Simulation summary

crystal & symmetry & system & functional & result \\
\hline
ScSb3Se3Te3 & Pm & - & r2SCAN+rVV10 & heat of formation -0.56 eV per atom \\
Sc4PAsBi2 & P2/m & +5.4% shear strain between [010] and [001] & PBEsol & min. optical phonon freq. at Γ (imag. as negative) 63.50 cm-1 \\